surface reaction N2H4(ads) → 2 NH2(ads) on Mo(110) with 1.7 preadsorbed Cp ligands per nm², 1.75 nm² cell | RPBE//rev-vdW-DF2 (remark: any barrier to entering the layer is left out) | transition-state energy referenced to the vapour-phase reactant: -0.27 eV
reaction Ru(EtCp)(dmpd)* → Ru(CH3C(CH)CHC(CH2)CH3)(EtCp)* + H* on Ru(0001) precovered with 0.6 dmpd per nm², 1.59 nm² cell, dmpd: 2,4-dimethylpentadienyl | optB88-vdW//rev-vdW-DF2 (remark: the same calculation in rev-vdW-DF2 missed its lab check on clean surfaces' barriers; any barrier to entering the layer is left out) | transition-state energy referenced to the vapour-phase reactant: -0.66 eV
reaction Ir(EtCp)(cod)* → Ir(cod)* + (EtCp)* on Ir(111) precovered with 5.6 NH per nm², 1.61 nm² cell, cod: 1,5-cyclooctadiene | RPBE//rev-vdW-DF2 (remark: the layer has a lower arrangement that the search missed; the layer rearranges into a higher form than its reference, and a lower one may exist; the search may have missed a lower arrangement of the layer; the path may rise further; only an estimate, as no saddle converged) | transition-state energy referenced to the vapour-phase reactant: 3.30 eV
bond cleavage in N2H4* to yield NH2NH* and H* on Rh(111) with an acetylacetonate adlayer of 1.9 ligands nm⁻², 1.57 nm² cell, acac: acetylacetonate | r2SCAN+rVV10//rev-vdW-DF2 (remark: the same calculation in rev-vdW-DF2 missed its lab check on clean surfaces' barriers; the barrier may be too high, as the path starts above the reactants' lowest state; any barrier to entering the layer is left out; the slab's lower magnetic state isn't used) | transition-state energy referenced to the vapour-phase reactant: -0.90 eV
reaction HCl* → Cl* + H* on Si-terminated tetragonal MoSi2(112) precovered with 3.2 CH per nm², 1.24 nm² cell | RPBE//rev-vdW-DF2 (remark: any barrier to entering the layer is left out) | transition-state energy referenced to the vapour-phase reactant: 0.08 eV
*SiHF3 → *SiHF2 + *F on C54-TiSi2(111) (Si-terminated) | optB88-vdW//rev-vdW-DF2 (remark: the same calculation in rev-vdW-DF2 missed its lab check; a lower path, on which other bonds change too, may exist) | transition-state energy referenced to the vapour-phase reactant: 0.85 eV
the reaction cyclo[CH(SiH3)CHCHCHCH]* → (Cp)* + SiH3* on Sc/Si-terminated ScSi(010) (axes c < a < b) | optB88-vdW//rev-vdW-DF2 (remark: the same calculation in rev-vdW-DF2 missed its lab check) | transition-state energy referenced to the vapour-phase reactant: -1.83 eV
reaction SiI3CH3* → CH3* + SiI3* on Si-terminated PtSi(011) (axes b < a < c) | RPBE//rev-vdW-DF2 (remark: only an estimate, as no saddle converged; further bonds break past the saddle) | transition-state energy referenced to the vapour-phase reactant: 1.60 eV
reaction AlH3(N(CH3)3)* → AlH2(N(CH3)3)* + H* on Al-terminated θ-CuAl2(001) precovered with 21.9 Cu per nm², 1.46 nm² cell | rev-vdW-DF2 (remark: this method missed its lab check on clean surfaces' barriers; the layer has a lower arrangement that the search missed; the barrier may be far too high, as the path may not begin at the reactant's lowest pose; the surface itself rearranges; counts from the reactant's rearranged layer; the top may be too high, as its layer is in a higher form than the reactant's; the layer is metastable) | transition-state energy referenced to the vapour-phase reactant: -2.08 eV | change in apparent activation energy relative to the clean surface, both measured from the gas phase: -0.98 eV
the reaction Zn(iPr-amd)(C2H5)* → Zn(C2H5)* + iPr-amd* on Cu(111), iPr-amd: N,N'-diisopropylacetamidinate | RPBE//rev-vdW-DF2 (remark: the top lies below the separated reactants or products) | transition-state energy referenced to the vapour-phase reactant: 0.78 eV
the reaction Al(CH3CH(CH2)CH3)2(dmap)* → Al(CH3CH(CH2)CH3)(dmap)* + CH3CH(CH2)CH3* on Al/Ni-terminated NiAl(110), dmap: 1-dimethylamino-2-propoxide | RPBE//rev-vdW-DF2 | transition-state energy referenced to the vapour-phase reactant: 0.90 eV